Compound  Space group  Functional  Remark  Highest-frequency Γ mode without LO–TO splitting [cm-1]
CuSnF6  P-1  HSE06 hybrid DFT  without LO-TO splitting  636